{"formula": "4H-SiC", "case": "carbon self-interstitial complexed with a phosphorus-on-carbon substitution, at a hexagonal (h) C lattice site, total spin moment 0 μB in the +1 charge state and 1 μB in the 0 charge state", "xc": "r²SCAN", "remark": "may be a broken-symmetry spin state; it has rearranged away from the named sites; this method missed its lab check", "ε(+/0) − Ev [eV]": 1.80, "Ec − ε(+/0) [eV]": 0.80}
{"formula": "a shorted capacitor of wurtzite Al0.86Sc0.14N (0001) between Ni(111) electrodes", "case": "8 cation planes thick, ordered alloy with zigzag chains of the rarer cation, fcc Ni strained to fit the film, abrupt single-domain model, planes counted from the interface that the polarization points away from", "xc": "r2SCAN+rVV10", "remark": "not checked against measurements", "LDOS at EF (cation plane 1) [per eV per cation]": 0.010, "LDOS at EF (cation plane 2) [per eV per cation]": 0.0017, "LDOS at EF (cation plane 3) [per eV per cation]": 0.00015, "LDOS at EF (cation plane 4) [per eV per cation]": 3.4e-05, "LDOS at EF (cation plane 5) [per eV per cation]": 0.00010, "LDOS at EF (cation plane 6) [per eV per cation]": 0.00056}
{"formula": "A-La2O3", "case": "yttrium-on-lanthanum substitution complexed with an yttrium-on-lanthanum substitution, charge +1, spin 1/2, about Cs symmetry, nucleus: O with 2 Y at 2.28 Å, 1 O at 2.36 Å and 2 La at 2.50 to 2.74 Å, 2.36 Å from the atom with the most spin", "xc": "HSE", "¹⁷O principal hyperfine coupling constant (smallest in magnitude) [MHz]": 5.35, "¹⁷O principal hyperfine coupling constant (middle by magnitude) [MHz]": 6.21, "largest-magnitude principal value of the ¹⁷O hyperfine tensor [MHz]": -171, "core-polarisation term of the isotropic ¹⁷O HFCC [MHz]": 51.3}
{"formula": "ordered Hf0.5Zr0.5O2", "sg": "Pc, no. 7", "case": "oxygen self-interstitial complexed with a tantalum-on-hafnium substitution, polar orthorhombic phase, Hf and Zr in alternate (001) planes, charge -2, spin 1/2, about C1 symmetry, nucleus: O with 1 Ta at 2.00 Å, 1 Zr at 2.10 Å, 2 Hf at 2.13 to 2.76 Å and 1 O at 2.27 Å, part of the defect, 2.0 Å from the atom with the most spin", "xc": "HSE", "¹⁷O principal hyperfine coupling constant (smallest in magnitude) [MHz]": 4.07, "¹⁷O principal hyperfine coupling constant (middle by magnitude) [MHz]": 5.53, "largest-magnitude principal value of the ¹⁷O hyperfine tensor [MHz]": -6.33, "core-polarisation term of the isotropic ¹⁷O HFCC [MHz]": 1.15}
{"formula": "amorphous Ga-Zn mixed oxide with a molar Ga-to-Zn ratio of 1:2", "case": "O atom (bonded to 4 Zn at 1.94 to 2.10 Å), defect-free, melt-quenched sample 3", "xc": "r²SCAN", "remark": "such values missed their lab check; a learned potential made the glass", "¹⁷O quadrupole coupling constant (C_Q) [MHz]": -2.02, "EFG tensor asymmetry": 0.52}
{"formula": "Si vacancy near the SiO2/Si0.75Ge0.25(001) interface (Si0.75Ge0.25 strained to Si)", "case": "Si0.75Ge0.25 side of interface 1, d = 7.8 Å, NN = 1 Ge + 3 Si", "xc": "HSE", "remark": "one site in one model; this method missed its lab check", "thermodynamic charge transition level ε(0/-1) referenced to the Si0.75Ge0.25 valence band maximum [eV]": 0.45, "trap depth below the Si0.75Ge0.25 conduction band edge, 0/-1 transition [eV]": 0.47, "(0/-1) charge transition level above the VBM of amorphous SiO2 [eV]": 4.16, "CTL (0/-1) depth below the a-SiO2 CBM [eV]": 3.31, "thermodynamic charge transition level ε(-1/-2) referenced to the Si0.75Ge0.25 valence band maximum [eV]": 0.71, "trap depth below the Si0.75Ge0.25 conduction band edge, -1/-2 transition [eV]": 0.20}
{"formula": "amorphous InGaZnO4 (cooled at 3 K/ps)", "case": "In atom (bonded to 7 O at 2.17 to 2.52 Å), defect-free, quenched sample 6", "xc": "r²SCAN", "remark": "such values missed their lab check, which had only other elements; a learned potential made the glass", "¹¹⁵In quadrupolar coupling constant C_Q [MHz]": -191, "EFG tensor asymmetry": 0.72}
{"formula": "a single Mg adatom on monolayer MoTe2", "xc": "rev-vdW-DF2", "remark": "the same calculation in r2SCAN+rVV10 missed its lab check on barriers", "ΔE_hop, easy direction [eV]": 0.046}